formula	symmetry	functional	remark	excess enthalpy over a mechanical mixture of P-3m1 Sr2LaFe3O9 and P-3m1 Sr2LaRu3O9 [meV/atom]
Sr2LaFe2RuO9	P-3m1	HSE06	doubtful: the cell and its end members may not have kept one structure	-86.94